First-principles data

W substituting for Al at the coincidence interface of Al3Sc(111) with Ti(0001), one solute atom per 0.87 nm², matched at 1:4 surface cells, rotated by 0°, Ti strained by -1.6% and -1.6% by r²SCAN (remark: this method missed its lab check; an idealized interface, with no sites tried inside the Ti; the conductor would break within itself first) -> solute-induced change in the work of separation per solute atom in the Rice-Wang model, solute on the Ti side after fracture (negative = embrittling) 2.63 eV, change in work of separation per unit area (solute on the Ti fracture surface) 0.49 J/m²
monolayer of MoS2, then modified (added H: 8.6 per nm²), recoil ejection of H2S from the surface, kick along the outward normal to the group H2S as a whole, which has 1 S-Mo bond to the surface and whose S lies 0.66 Å below the highest atom, 1.40 nm² cell at 0 K by PBEsol on r2SCAN geometries (remark: not checked against measurements) -> frozen-geometry removal energy E_rem of neutral H2S 0.76 eV
cubic Y2O3 (Ia-3), Ta migration by the interstitial mechanism, path: the lowest for long-range travel, charge +2 by PBEsol (remark: a change of spin could lower the barrier; the supercell may bias an open shell's anisotropy; not checked against measurements) -> rate of change of the diffusion barrier with equibiaxial tensile strain in the (001) plane, lowest value over orientations -195 meV/%, dE_m/dε for in-plane biaxial strain, (001) plane (ε > 0 in tension, max. over orientations) 123 meV/%, smallest signed change in migration barrier per unit tensile strain over all orientations, uniaxial stress along [110] -172 meV/%, largest (most positive) strain coefficient of the migration energy among orientations, under uniaxial tension along [110] 89 meV/%
Si-substituted AlAs (F-43m, Al-site dopant fraction 6.25%, dopant concentration 1.4×10²¹ cm⁻³), periodic array of neutral dopants, at the undoped r2SCAN lattice, no spin-orbit coupling by TASK on r2SCAN geometries (remark: the same calculation in HSE06 missed its lab check) -> calculated change in Eg with doping (host-like valence edge to host-like conduction edge) -0.103 eV
SiFCH3(ads) → SiCH3(ads) + F(ads) on the Pt(111) surface by RPBE//rev-vdW-DF2 (remark: the top lies below the separated reactants or products) -> activation barrier relative to the adsorbed reactant 1.49 eV
a-InZnO (In:Zn = 5:1), In atom (bonded to 6 O; 2.73 Å from the defect) at an O vacancy holding two H (charge +2; as one H on metal and a hydroxyl; the missing O was bonded to 2 In and 1 Zn; nearest metals Zn at 1.9 Å, In at 2.3 Å, In at 2.5 Å, Zn at 2.7 Å and In at 3.4 Å) by r²SCAN (remark: not checked against measurements; a learned potential made the glass; without the cell's charged background, about 0.2 eV higher per unit of positive charge; with the core hole its sign may differ) -> initial-state contribution to the In 1s binding energy shift from the average over In atoms in the defect-free film 0.09 eV, initial-state In 1s core-level shift (CLS) from the same atom's binding energy in the pristine structure 0.22 eV
c-silicon, Ga on a lattice site neighboring Te on a lattice site, charge 0, spin 1/2, about C3v symmetry, nucleus: Si with 4 Si at 2.35 to 2.36 Å, 5.77 Å from the atom with the most spin, mean of 6 alike by DD-PBE0 on HSE06 geometries (remark: the cell is far too small for this state; sensitive to the k-mesh; the isotropic part lacks core polarization) -> A_iso(²⁹Si) -20.9 MHz, A_dip(²⁹Si) (A∥ = A_iso + 2A_dip) -0.31 MHz
monoclinic hafnium oxide, S-on-O substitution neighboring an O vacancy, charge -1, spin 1/2, on the O site with 3 Hf at a mean 2.08 Å and the O site with 3 Hf at a mean 2.08 Å, about C1 symmetry, nucleus: O with 4 Hf at 2.14 to 2.26 Å, 2.14 Å from the atom with the most spin by PBEsol on HSE06 geometries (remark: this charge is never the stable one) -> isotropic ¹⁷O HFCC -0.22 MHz, electron–nuclear dipolar coupling constant T for ¹⁷O (A∥ = A_iso + 2T) -5.50 MHz, spin density integrated over the atom's Voronoi cell 0.067 electrons
zinc-blende gallium phosphide (F-43m), Pd-on-Ga substitution, net spin 2 μB at charge -1 and 1 μB at charge -2 by HISS (remark: the spin is unsure; from an extrapolated curve; such barriers missed their lab check, and real ones can be far lower) -> ΔEb for electron capture, q = -1 (classical, from potential energy curves along the configuration coordinate) 0.83 eV
HfO2/SiO2 bilayer on Si(110), Si dangling bond (backed by three Si, a centre of the Pb family) near the interface, 0.6 Å into the Si from interface 4, the lower (110) face of Si against SiO2, total charge 0, reaction: Si• + H2 → Si-H + H by HSE06 (remark: one path at one site in one model; this method missed its lab check) -> ΔE(∞), reactants and products each at infinite separation 1.10 eV
Ga-P bond breaking by HF(aq) in GaP modeled as a Ga(OH)2(H2O)-PH2 cluster, 3 further explicit waters, etchant at 1 mol/L, direct path with no adduct by ωB97M-V/SMD//B3LYP-D4 (remark: this method missed its lab check; includes the metal's uptake of water; the metal may hold too few waters) -> relative electronic energy of the pre-reactive complex (separated reactants set to zero) -66.5 kJ mol⁻¹, H-transfer TS1 electronic energy relative to the reactant asymptote -1.4 kJ mol⁻¹, electronic energy of the intermediate relative to the separated reactants (with the bond whole and no new group other than water on the metal) -46.5 kJ/mol, electronic energy of the second transition state relative to the separated reactants (Ga-F forms, Ga-P breaks and H transfer) -17.3 kJ/mol, electronic energy ΔE of the product complex referenced to the free reactants -74.6 kJ mol⁻¹
reaction SiH3N(CH3)2* → N(CH3)2* + SiH3* on Ni-terminated δ-Ni2Si(100) (axes b < a < c) precovered with 5.7 Cl per nm², 1.05 nm² cell by rev-vdW-DF2 (remark: the layer rearranges into a higher form than its reference, and a lower one may exist) -> stretched N-Si bond length in the TS geometry (bond breaking) 2.12 angstrom, ν‡ (magnitude of the imaginary frequency, fixed slab) 228 cm-1, q_Bader(ads) at the TS 0.04 e, ZPE(TS) − ZPE(reactant state) 0.07 eV
decomposition of adsorbed HCOOH to adsorbed HCO and adsorbed OH on Mo(321) with 10.8 preadsorbed F atoms per nm², 1.11 nm² cell by r2SCAN+rVV10//rev-vdW-DF2 (remark: the same calculation in rev-vdW-DF2 missed its lab check on clean surfaces' barriers; any barrier to entering the layer is left out) -> energy of the activated complex relative to the reactant in the gas phase -0.44 eV
aqueous cleavage of the Si-O bond of SiH2(SiH3)-OH (a cluster model of silicon) by water (helped by H3PO4), 3 further explicit waters, etchant at 1 mol/L, associative path by r2SCAN-D4/SMD//B3LYP-D4 (remark: this method missed its lab check) -> ΔG‡(25 °C, largest rise from reactants or any earlier minimum) 62.5 kJ mol⁻¹, log10(k_Eyring/s⁻¹) per bond at 25 °C with 1 mol/L etchant 1.9
monoclinic zirconia, C-on-O substitution neighboring a La-on-Zr substitution, charge 0, spin 1/2, on the O site with 4 Zr at a mean 2.21 Å, about C1 symmetry, nucleus: Zr with 6 O at 2.02 to 2.39 Å and 1 C at 2.15 Å, 2.15 Å from the atom with the most spin by PBEsol on HSE06 geometries (remark: the isotropic part is numerically unsure by about 3 MHz; the isotropic part lacks core polarization) -> isotropic hyperfine parameter a for zirconium-91 9.28 MHz
amorphous In-Ga-Zn oxide (In:Ga:Zn = 5:1:6), Zn atom (bonded to 5 O; 3.64 Å from the defect) at interstitial H (charge -1; as H on metal; nearest metals In at 1.8 Å, In at 1.9 Å, In at 2.8 Å, Ga at 3.1 Å and In at 3.5 Å) by r²SCAN (remark: such values missed their lab check; a learned potential made the glass; usually not the lowest form at this charge; includes a lasting rearrangement of the glass) -> ⁶⁷Zn quadrupole coupling constant (C_Q) -29.5 MHz, electric-field-gradient (EFG) asymmetry η 0.83
decomposition of SiH3CH3* to SiH2CH3* + H* over silicon-terminated TaSi2(10-12) with preadsorbed chlorine (9.2 atoms/nm²), 1.53 nm² cell by optB88-vdW//rev-vdW-DF2 (remark: the same calculation in rev-vdW-DF2 missed its lab check on clean surfaces' barriers; the layer has a lower arrangement that the search missed; the surface itself rearranges; the layer rearranges into a higher form than its reference, and a lower one may exist; may include a further rebuilding of the surface; the layer is metastable) -> energy of the activated complex relative to the reactant in the gas phase 0.73 eV, ΔETS relative to the clean surface (gas-phase reference for both) 1.32 eV
a-InZnO (In:Zn = 2:1), In atom (bonded to 5 O; 2.66 Å from the defect) at interstitial H (charge +1; as a hydroxyl; nearest metals In at 2.6 Å, Zn at 2.6 Å, In at 2.7 Å, In at 2.7 Å and In at 3.0 Å) by r²SCAN (remark: not checked against measurements; a learned potential made the glass; includes a lasting rearrangement of the glass; without the cell's charged background, about 0.2 eV higher per unit of positive charge; with the core hole its sign may differ) -> initial-state contribution to the In 1s binding energy shift from the average over In atoms in the defect-free film 0.17 eV, initial-state In 1s core-level shift (CLS) from the same atom's binding energy in the pristine structure -0.20 eV
short-circuited V(110)/Hf0.5Zr0.5O2(001)/V(110) capacitor with a polar Pca2_1 film, 8 cation planes thick, ordered alloy, bcc V strained to fit the film, abrupt single-domain model, polarization counted from cubic fluorite, polarized from bottom to top, with one O moved from the film's outermost layer into the electrode at the top interface, one per 79 Å², neutral cell by RPBE on r2SCAN+rVV10 geometries (remark: the same calculation in r2SCAN+rVV10 missed its lab check) -> ΔE for O transfer (film → electrode) 0.60 eV
Ir(111) clean surface, reaction SiMe3(NMe2) → SiMe3* + NMe2* (dissociative adsorption), 1.02 nm² cell by r2SCAN+rVV10 (remark: not checked against measurements) -> best-site reaction energy, separated reactants to product (best of the sites found) -1.83 eV
intermediate of the gas-phase ligand exchange Pt(MeCp)(CH3)3 + Al(C2H5)3 → Pt(C2H5)(MeCp)(CH3)2 + Al(C2H5)2(CH3), singlet, with both the old and the new bonds by r2SCAN-D4//ωB97X-D3(BJ) (remark: not checked against measurements) -> relative enthalpy ΔH at 298 K (isolated reactants taken as zero) 22.1 kJ mol⁻¹
clean Ta(110) surface, band of the bend of CH bonded to two C and two Ta (mixed with the bend of CH bonded to two C and Ta; C-C stretch of CH bonded to two C and Ta; the 4th highest in wavenumber of 9 such; 2 modes per cell) at the reacting site after the step RuCp2 → Ru(C5H5)* + C5H5*, 1.2 nm² cell by rev-vdW-DF2 (remark: such values missed their lab check in r2SCAN+rVV10; the product may have lower forms) -> mean harmonic wavenumber weighted by IR intensity 994 cm-1
Ru2Al3 (I4/mmm), unsupported Ø 0.47 nm nanowire with [100] axial orientation, made, 4 atoms per repeat, as Al2Ru2 by RPBE on rescaled r2SCAN geometries (remark: not checked against measurements) -> energy per atom relative to the bulk crystal at 0 K (excess atoms referenced to Ru metal) 1.632 eV per atom, 0 K surface excess energy per nominal area with a metallic Ru reservoir for off-stoichiometric atoms 2.23 J/m²
α-AlF3(01-12) at its fivefold site, ligand transfer F* + HI → I* + HF, which hands I to a top Al atom (originally bonded to 5 F), 1.92 nm² cell by r2SCAN+rVV10 (remark: not checked against measurements) -> adsorption energy of the unreacted molecule (negative = exothermic) -0.84 eV, energy of reaction between the separated reactants and the separated products 0.54 eV